| Compound | Space group | Method | Calculated band gap [eV] |
|---|---|---|---|
| CClP | I4mm | rVV10 | 2.81 |